First-principles data

compound & space group & case & theory & remark & result \\
\hline
Al3 Ni2 & P-3m1 & Zr replacing Ni (Zr(Ni)) & r2SCAN & - & partial charge on zirconium from Bader analysis 0.93 e; local magnetic moment on Zr 0 Bohr magnetons; relaxation volume 16.1 Å3; d_min(Zr-Al) 2.65 Å; d_min(Zr-Ni) 2.75 Å \\
cubic Y2O3 & Ia-3 & Zr–vacancy defect pair (Zr(Y)–V(O)), charge +1, on the Y site with 6 O at 2.25 to 2.33 Å, atom: Zr with 5 O at 2.08 to 2.22 Å, part of the defect & r2SCAN & - & QTAIM atomic charge of Zr in the ground state 1.70 e \\
excess Zr atom in non-crystalline W64B20N16 & - & geometry-optimized from the largest cavities, site average & r2SCAN & a learned potential made the glass & atoms-in-molecules (AIM) charge on Zr at the saddle of the easiest diffusion jump 1.61 e; Bader atomic volume of Zr at the saddle point of the lowest-barrier jump 12.3 Å3; magnetic moment of Zr at the saddle point of the lowest-barrier hop 0 Bohr magnetons; minimum Zr–neighbour separation at the saddle point of the most facile hop 2.18 Å \\
excess Zr atom in non-crystalline Ni60Nb40 & - & geometry-optimized from the largest cavities, site average & r2SCAN & a learned potential made the glass & atoms-in-molecules (AIM) charge on Zr at the saddle of the easiest diffusion jump 1.22 e; Bader atomic volume of Zr at the saddle point of the lowest-barrier jump 13.8 Å3; magnetic moment of Zr at the saddle point of the lowest-barrier hop 0 Bohr magnetons; minimum Zr–neighbour separation at the saddle point of the most facile hop 2.49 Å \\
monoclinic ZrO2 & - & Nb–O defect pair (Nb(Zr)–O(i)), charge -1, atom: Zr with 8 O at 2.07 to 2.39 Å, 2.2 Å from the defect & r2SCAN & - & QTAIM atomic charge of Zr in the ground state 2.66 e; change in Zr Bader charge relative to the perfect crystal 0.00 e \\
clean (-111)-oriented monoclinic HfO2 surface & - & Zr atom (in C6H18N3Zr; bonded to 3 N, and to 3 O of the surface) of the adsorbed product of the step Zr(NMe2)4 → Zr(NMe2)3* + NMe2*, adsorbed at a surface density of 0.76 × 10¹⁴ per cm² & r2SCAN on r2SCAN+rVV10 geometries & the product may have lower forms & Q_Bader of Zr (ground state) 2.46 e; final-state Bader charge of Zr, including the core-hole charge 2.41 e; number of electrons gained by the adsorbate on core-hole formation from Bader analysis, which overestimates the charge transfer 0.42 \\
C1 W1 & P-6m2 & Zr diffusing by the vacancy mechanism, substituting for W, as a complex with a vacant W site & r2SCAN & - & net atomic charge of Zr from Bader analysis, lowest-energy state 1.87 e; local magnetic moment on Zr in the most stable configuration 0 Bohr magnetons; defect-induced volume change upon relaxation, lowest-energy state 2.7 Å3; shortest Zr-C distance in the lowest-energy state 2.23 Å; shortest Zr-W distance in the lowest-energy state 2.84 Å \\
sandwich of non-crystalline ZrO2 between TiN(001) slabs (oxygen content raised by 5.2 atoms per nm²) & - & Zr atom (bonded to 7 O at 2.05 to 2.67 Å; 1.9 Å from the defect's centre; 3.5 Å into the amorphous ZrO2 from the electrode's outer plane) at an O vacancy (3.9 Å into the amorphous ZrO2 from the electrode's outer plane) in a stack & r2SCAN & one small model of the interface; includes a wider rearrangement of the stack; atoms move off their sites; the defect has rebonded away from its first site & topological (Bader) charge of Zr in the ground state 2.67 e \\
an extra Zr atom in amorphous TaC & - & relaxed from the largest voids, mean over sites & r2SCAN & a learned potential made the glass & atoms-in-molecules (AIM) charge on Zr at the saddle of the easiest diffusion jump 1.60 e; Bader atomic volume of Zr at the saddle point of the lowest-barrier jump 13.2 Å3; magnetic moment of Zr at the saddle point of the lowest-barrier hop 0 Bohr magnetons; minimum Zr–neighbour separation at the saddle point of the most facile hop 2.16 Å \\
C-type Sc2O3 & - & Zr–Zr defect pair (Zr(Sc)–Zr(Sc)), charge -2, on the Sc site with 6 O at 2.08 to 2.16 Å, atom: Zr with 6 O at 2.04 to 2.46 Å, part of the defect & r2SCAN & - & QTAIM atomic charge of Zr in the ground state 1.91 e \\